At the HSE06@PBE level, the (100) surface plane of magnesium metasilicate (MgSiO3) [C2/m] (t_film = 6.3 Å) shows an ionization energy of 9.10 eV.
At the vdW-DF-C09 level, the (11-20) surface of ferroelectric LiTaO3 [R3c] (10.3 Å film) shows an ionization energy of 6.84 eV.